Computed values

Crystal & Space group & System & Method & Remark & Result \\
\hline
beta-Si3N4 & - & Bi atom occupying a Si lattice site, charge -2, spin 1/2, about Cs symmetry, nucleus: N with 3 Si at 1.73 to 1.77 Å, 3.06 Å from the atom with the most spin, mean of 2 alike & DFT-HSE06 & - & isotropic hyperfine parameter A_iso of ¹⁴N 6.26 MHz; nitrogen-14 anisotropic hyperfine parameter (A∥ − a)/2 1.21 MHz; ¹⁴N quadrupole coupling constant e²qQ/h -2.27 MHz; EFG asymmetry (Vxx − Vyy)/Vzz 0.19; Voronoi atomic spin population ρ 0.037 electrons; l = 0 projected spin population in the atom's PAW sphere 0.002 electrons \\
CCHCH2CHC* + O* → CCHCHCHC* + OH* step on the (111) surface of Pt & - & - & RPBE//rev-vdW-DF2 & not checked against measurements & reaction energy with each species adsorbed separately -0.10 eV \\
a-InGaZnO4 & - & Zn atom (with a share of the trapped electrons; neighbours O at 1.99, 2.00 and 2.02 Å; nearest metal Ga at 2.44 Å; 1.86 Å from the defect) at an O vacancy with one H 3.4 Å away (charge -1; as H on metal; the missing O was bonded to 3 In and 1 Ga; the metals nearest to the vacant site are Ga at 1.5 Å, Zn at 1.9 Å, Ga at 2.2 Å, Zn at 3.2 Å and Ga at 3.3 Å) & DFT-r2SCAN & such values missed their lab check; a learned potential made the glass; metals trap two of the electrons, and in HSE06 such forms are almost never as stable as charge +1 & ⁶⁷Zn quadrupolar coupling constant C_Q -18.1 MHz; electric-field-gradient (EFG) asymmetry η 0.48 \\
ZnSe (F-43m) with Br on 1.56% of the Se sites (3.4×10²⁰ cm⁻³) & - & periodic array of neutral dopants, at the undoped r2SCAN lattice, no spin-orbit coupling & LAK on r2SCAN geometries & not checked against measurements & calculated undoped host band gap 2.322 eV \\
hydroxylated (101) face of α-cristobalite SiO2 with 4.9 OH nm⁻² present as single silanols & - & band of the O-H stretch of OH bonded to Zr (the highest in wavenumber of 3 such; one mode per cell) at the reacting site before the step Zr-O-H* + HfCl4 → Zr-O-HfCl3* + HCl (earlier: ZrCl4 binds at O-H and loses Cl as HCl, then H2O replaces the grafted group's Cl with OH, releasing HCl (three times)), 1.6 nm² cell & r2SCAN+rVV10 & such values missed their lab check in r2SCAN+rVV10 & band position (harmonic approximation) 3917 cm⁻¹; Morse-corrected vibrational frequency 3732 cm⁻¹; harmonic vibrational frequency upon H-to-D isotopic substitution 2856 cm⁻¹ \\
H interstitial in amorphous In-Mg-O (In:Mg = 5:1) & - & mean over O sites bonded to 3 In + 1 Mg & DFT-r2SCAN & a learned potential made the glass; not checked against measurements & ΔE vs the average O site for the +1 charge state 0.05 eV \\
a-In–Ga–Zn–O with cation ratio In:Ga:Zn = 3:1:2 & - & O atom (bonded to 1 In, 1 Ga and 2 Zn; 3.76 Å from the defect) at interstitial H (charge +1; as a hydroxyl; nearest metals Zn at 2.4 Å, In at 2.5 Å, Zn at 2.7 Å, In at 2.8 Å and Ga at 2.8 Å) & HSE06 on r2SCAN geometries & such values missed their lab check; a learned potential made the glass & C_Q (e²qQ/h) of ¹⁷O -1.77 MHz \\
zinc-blende InP & - & Ge atom occupying a P lattice site, net spin 1 μB at charge 0 and 0 μB at charge -1 & HISS & such values missed their lab check & vertical PL energy, conduction band electron captured by the defect at q = 0 1.03 eV; vertical photoionization energy for hole emission from charge state 0 0.70 eV \\
clean α-Al2O3(0001) & - & intact adsorbed MeNH2, coverage 0.73 per nm² & r2SCAN on r2SCAN+rVV10 geometries & - & vacuum level with the adsorbate relative to that of the adsorbate-free surface -0.78 eV \\
interstitial H near the interface of amorphous Al2O3 on amorphous Si3N4 & - & 2.3 Å into the amorphous Si3N4 from interface 2, bonded to 1 N at charge +1, bonded to 1 Al + 1 Si at charge -1 & TASK & one site in one model; the H stays a proton, with its electrons on the stack's own atoms; its depth differs with its charge; the same calculation in HSE06 missed its lab check & effective correlation energy U_eff at charge state 0 -4.12 eV \\
(110) SrZrO3/BaZrO3 perovskite SL & - & 1 and 1 cation planes in turn, stress-free, space group P42mc, pseudocubic axes a ≤ b & DFT (LDA) & the same calculation in r2SCAN+rVV10 missed its lab check; functionals disagree on whether it's polar; the cell is polar, so this may be a frozen ferroelectric's response & soft phonon frequency for polarization along a 137 cm⁻¹; soft-mode frequency along the b axis 137 cm⁻¹; soft-mode frequency (E ∥ c) 30 cm⁻¹; fraction of the a-axis ionic permittivity due to the soft mode 0.21; relative contribution of the soft mode to the lattice dielectric constant along b 0.21; relative weight of the soft mode in the phonon part of the permittivity (E ∥ c) 0.74 \\
polar Pca2₁ phase of HfO2 with 12.5 cat.% V and N on 6.25% of anion sites & - & stress-free, one quasi-random Hf28V4O60N4 cell & r2SCAN+rVV10 & not checked against measurements & one third of the trace of the optical dielectric tensor 5.10 \\
monoclinic HfO2 & P21/c & C on O's site next to La on Hf's site, charge -2, spin 1/2, on the O site with 4 Hf at a mean 2.20 Å, about C1 symmetry, nucleus: Hf with 6 O at 2.05 to 2.34 Å and 1 C at 2.15 Å, 2.15 Å from the atom with the most spin & DFT-HSE06 & the isotropic part lacks core polarization & isotropic component of the ¹⁷⁷Hf hyperfine tensor -16.8 MHz; ¹⁷⁷Hf anisotropic hyperfine parameter b (A∥ = a + 2b) 1.93 MHz \\
clean AlN(10-10) surface & - & ordered monolayer of the carboxylic acid C12H25NO2 (R-COOH → RCOO* + H*, R = 11-aminoundecyl, H* on a surface anion), 3.24 molecules per nm², 1 per cell & rev-vdW-DF2 & this kind of calculation missed its lab check; such tilts were far too large & tail-group tilt (from surface normal) 53 degrees \\
Al2O3/Al0.25Ga0.75N(0001) & - & O atom (bonded to 3 Al at 1.74 to 1.79 Å; 2.9 Å from the defect's centre; 1.2 Å into the amorphous Al2O3 from the interface at the N face (000-1) of Al0.25Ga0.75N) at an N dangling bond (backed by three Al) with S in place of the N (charge 0; 0.7 Å into the Al0.25Ga0.75N from the interface at the N face (000-1) of Al0.25Ga0.75N) in a stack & HSE06 ΔSCF & atoms' shifts narrowly missed their lab check; one small model of the interface; the glass has partly ordered & XPS binding-energy shift of O 1s from the same atom's defect-free value -0.19 eV \\
amorphous indium-gallium oxide (2:1 In:Ga) & - & In atom (neighbours O at 2.04, 2.15, 2.25, 2.25 and 2.44 Å; H at 1.77 Å; nearest metal Ga at 3.29 Å; 1.77 Å from the defect) at interstitial H (charge -1; as H on metal; nearest metals In at 1.8 Å, Ga at 2.5 Å, Ga at 2.8 Å, Ga at 2.9 Å and Ga at 3.0 Å) & LAK ΔSCF on r2SCAN geometries & not checked against measurements; a learned potential made the glass; usually not the lowest form at this charge; includes a lasting rearrangement of the glass; without the cell's charged background, about 0.2 eV higher per unit of positive charge & In 3d core-level shift (CLS) from the mean In binding energy in the pristine film -0.18 eV \\
fluorinated bixbyite Y2O3(111), with 9.3 F per nm² & - & etch step *YF3 + HF(g) → *YF3-F + H (on 1 O), where F is shared with Y (HF splitting its H-F bond), 1.94 nm² cell & transition-state theory on HSE06-D3(BJ)//r2SCAN+rVV10 & not checked against measurements; the surface has many forms, and lower ones may exist & log base 10 of the number of barrier crossings per second per open site from the gas at 250 °C and 1 Torr 0.1; log base 10 of the number of barrier crossings per second per open site from the gas at 600 °C and 1 Torr 1.2; log₁₀[k(25 °C)/s⁻¹] for reaction from the adsorbed complex -5.0; log₁₀[k(250 °C)/s⁻¹] for reaction from the adsorbed complex 2.7; log₁₀[k(600 °C)/s⁻¹] for reaction from the adsorbed complex 6.8 \\
amorphous gallium-zinc oxide (1:2 Ga:Zn) & - & Ga atom (bonded to 4 O; 3.94 Å from the defect) at interstitial H (charge +1; as a hydroxyl; nearest metals Ga at 2.4 Å, Zn at 2.5 Å, Zn at 2.5 Å, Zn at 2.7 Å and Zn at 2.7 Å) & DFT-r2SCAN & such values missed their lab check; a learned potential made the glass; includes a lasting rearrangement of the glass & NQCC C_Q for Ga-71 16.6 MHz; electric-field-gradient (EFG) asymmetry η 0.41 \\
pristine Ag(111) & - & ordered monolayer of the sulfonic acid C18H38O3S (R-SO3H → RSO3* + ½ H2, R = octadecyl) & r2SCAN+rVV10 on rev-vdW-DF2 geometries & this kind of calculation missed its lab check & surface density that minimises the energy per adsorbed molecule (3.47, 3.97 and 4.63 compared) 4.63 molecules/nm² \\
a-In–Ga–Zn–O with cation ratio In:Ga:Zn = 3:1:1 & - & In atom (bonded to 5 O; 3.90 Å from the defect) at interstitial H (charge -1; as H on metal; nearest metals Zn at 1.6 Å, In at 1.9 Å, In at 3.0 Å, In at 3.4 Å and In at 3.5 Å) & DFT-r2SCAN & such values missed their lab check, which had only other elements; a learned potential made the glass; usually not the lowest form at this charge & nuclear quadrupole interaction constant C_Q(¹¹⁵In) 196 MHz; electric-field-gradient (EFG) asymmetry η 0.56 \\
surface reaction Ru(acac)2(CO)2* -> Ru(acac)(CO)2* + acac* on the (10-15) surface of Ru precovered with 5.9 NH per nm² & - & 1.69 nm² cell, acac: acetylacetonate & optB88-vdW//rev-vdW-DF2 & the same calculation in rev-vdW-DF2 missed its lab check on clean surfaces' barriers; the layer rearranges into a higher form than its reference, and a lower one may exist; the search may have missed a lower arrangement of the layer; the clean surface was searched harder than the layer; DFT didn't follow the whole path; the clean surface's value is doubtful; it binds differently on the clean surface & difference in gas-referenced transition-state energy between the covered and clean surfaces (covered − clean) 2.50 eV \\
aqueous cleavage of the Si-C bond of SiF3-C≡CH (a cluster model of a low-k film, as made or after a plasma) by acid hydrolysis with H3O⁺ & - & 3 further explicit waters, etchant at 1 mol/L, associative path & r2SCAN-D4/SMD//B3LYP-D4 & this method missed its lab check; probably too high, as the hydronium must stay beside the bond & effective activation Gibbs energy at 25 °C (maximum rise above the lowest preceding minimum, reactants included) 104.6 kJ mol⁻¹; log₁₀(k_TST/s⁻¹) per bond (25 °C, [etchant] = 1 M) -5.5 \\
amorphous In-Ga-Zn oxide (In:Ga:Zn = 3:2:1) & - & O atom (of a hydroxyl; neighbours Ga at 1.99 Å (which has 5 O), In at 2.25 Å (6 O), In at 2.28 Å (6 O); H at 1.008 Å; 1.01 Å from the defect) at interstitial H (charge +1; as a hydroxyl; nearest metals In at 2.6 Å, In at 2.6 Å, Ga at 2.6 Å, Ga at 2.7 Å and In at 3.0 Å) & DFT-r2SCAN & not checked against measurements; a learned potential made the glass; without the cell's charged background, about 0.2 eV higher per unit of positive charge; with the core hole its sign may differ & initial-state O 1s core-level binding energy shift relative to the O average in the defect-free film 0.82 eV; O 1s BE shift (initial state only, same atom, defective minus pristine) 1.58 eV \\
NbN & Fm-3m & in compression along [111], other stresses relaxed & DFT-r2SCAN & in r2SCAN the structure is unstable, or nearly so, even before it's strained & strain perpendicular to both the compression axis and [1-10] at 12% axial shortening 4.9 %; strain perpendicular to both the compression axis and [1-10] at 14% axial shortening 5.9 %; strain perpendicular to both the compression axis and [1-10] at 16% axial shortening 7.0 %; strain perpendicular to both the compression axis and [1-10] at 17.3% axial shortening 7.8 %; strain perpendicular to both the compression axis and [1-10] at 18% axial shortening 8.2 %; strain perpendicular to both the compression axis and [1-10] at 19% axial shortening 8.8 % \\